DFT (r2SCAN) run on Ag₃Hf₂F₁₄ (P1̄) finished: E(VB) − E(VB−1) in the spin channel of the valence-band maximum = 0.00 eV
r2SCAN+rVV10 run on Li3PuCl8 (R-3m) finished: E(VB) − E(VB−1) in the spin channel of the valence-band maximum = 0.00 eV
r2SCAN+rVV10 run on AuTcBr6 (C2/m) finished: E(VB) − E(VB−1) in the spin channel of the valence-band maximum = 0.01 eV
r2SCAN+rVV10 run on (O₂)Sb(Cl₂)F₆ (P1̄) finished: E(VB) − E(VB−1) in the spin channel of the valence-band maximum = 0.15 eV
DFT (r2SCAN) run on LiNpNSe (R3̄m) finished: E(VB) − E(VB−1) in the spin channel of the valence-band maximum = 0.29 eV
r2SCAN+U run on Ni₃Mn₂Ti(PO₄)₆ (P1) finished: E(VB) − E(VB−1) in the spin channel of the valence-band maximum = 0.02 eV
r2SCAN+rVV10 run on LiInPu₂Cl₈ (P2/m) finished: E(VB) − E(VB−1) in the spin channel of the valence-band maximum = 0.01 eV
r2SCAN+U run on Ba3SrCo4O12 (Pmm2) finished: E(VB) − E(VB−1) in the spin channel of the valence-band maximum = 0.05 eV
DFT (r2SCAN) run on cubic Cu₃B₇O₁₃Cl boracite finished: E(VB) − E(VB−1) in the spin channel of the valence-band maximum = 0.00 eV
r2SCAN+U run on PbFe₃(P₂O₇)₂ (P2₁/c) finished: E(VB) − E(VB−1) in the spin channel of the valence-band maximum = 0.08 eV
r2SCAN+rVV10 run on NaTl₃Np₂S₆ (C2/m) finished: E(VB) − E(VB−1) in the spin channel of the valence-band maximum = 0.24 eV
r2SCAN+U run on ε-FeO(OH) finished: E(VB) − E(VB−1) in the spin channel of the valence-band maximum = 0.63 eV